Simulation summary

ordered Mg₀.₂₅Cd₀.₇₅S₀.₅Se₀.₅ (space group R3m) (cell parameters taken from MgPb₃S₂Se₂) was studied in r2SCAN, where its mean nearest-neighbour distance equals 2.602 Å and its mean bond length between the Cd site and its 6 nearest neighbours equals 3.019 Å.

Au1 La1 O2 (space group P2₁/m) was studied in M06-2X, where its calculated bandgap equals 6.07 eV.